First-principles data

| Crystal | Symmetry | Case | Theory | Remark | Result |
|---|---|---|---|---|---|
| bilayer of a-ZrO₂ on top of a-Al₂O₃ | - | Zr atom (bonded to 6 O at 1.94 to 2.37 Å; 2.1 Å from the defect's centre; 0.4 Å into the amorphous ZrO2 from the interface) at an O vacancy (charge +2; 0.5 Å into the amorphous Al2O3 from the interface) in a stack | HSE06 ΔSCF | atoms' shifts narrowly missed their lab check; one small model of the interface; includes a wider rearrangement of the stack; not converged with the cell's size | core-level Zr 3d binding-energy shift (relative to the same atom without the defect) 0.41 eV |
| monoclinic HfO₂ | P2₁/c | Zr_{Hf}-Mg_{Hf} associate, charge 0, atom: Zr with 7 O at 2.04 to 2.27 Å, part of the defect | r²SCAN ΔSCF | such values missed their lab check, which had only other elements | core-level Zr 3d binding-energy shift (relative to Zr on Hf's site at charge 0) 0.06 eV; initial-state part of the Zr 3d shift (relative to Zr on Hf's site at charge 0) 0.08 eV; final-state (screening) part of the Zr 3d shift (relative to Zr on Hf's site at charge 0) -0.02 eV |